As measured, ZrN (Fm-3m) has a work function of 3.9 eV. When the (001) surface of rock-salt ZrN in Fm-3m (6.8 Å film) is calculated with r²SCAN (remark: doubtful), the electron work function is 2.08 eV.
We ran HISS on the (001) surface of orthorhombic CaGa2Al in No. 62 (d_slab = 5.6 Å) and found that its electron work function is 3.76 eV.
When the (100) surface of monoclinic Ag2Zn8Ga in No. 12 (d_slab = 20.1 Å) is calculated with r²SCAN, the electron work function is 4.22 eV.
When the (100) surface of monoclinic Ga2Al3O8 in No. 12 (d_slab = 13.5 Å) is calculated with r2SCAN+rVV10, the electron work function is 7.10 eV.